DFT results

With HSE06, we obtain for CsTl4Al5HfGe4O20 (P-4) a magnetization M of 0.00 μB/atom.

Calculations on Y4NiRh3BiTe3 (R3m) with r2SCAN+rVV10 yield a magnetization M of 0.00 μB/atom.

With r²SCAN, we obtain for the (001) surface of CuAgBaSiTe4 (I-4) a surface energy σ of 0.25 J m-2.

With r²SCAN, we obtain for InPt2Sc (Fm-3m) a magnetization M of 0.00 μB/atom.

With Meep, on r2SCAN with the gap of HSE06, we obtain for ZnAs2Cl2 (P-3m1) an extinction ratio of the wire-grid polariser at a wavelength of 193 nm of 24.3 dB and a wire-grid transmission for the passed polarisation at 193 nm of 28 %.

Calculations on Ca3KN12 (P6/mmm) with PBEsol yield a spin polarization P of the electric current (P < 0 for minority spin) of 0.00 %.

With r²SCAN, we obtain for the (320) surface of BeSiP2 (Pna21) (remark: may be polar) a surface energy σ of 1.15 J m-2.

With r2SCAN+D4, we obtain for the (11-24) surface of Pt5Te6 (P-31c) a surface energy σ of 0.41 J m-2.